Compound & Space group & Functional & Average Bader volume of C [Å^3] & Average Bader volume of H [Å^3] & Average Bader volume of O [Å^3] & Average Bader volume of N [Å^3] \\
\hline
C$_{10}$H$_{13}$NO$_{5}$ & No. 2 & r²SCAN+rVV10 & 9.3 & 4.6 & 16.6 & 12.8 \\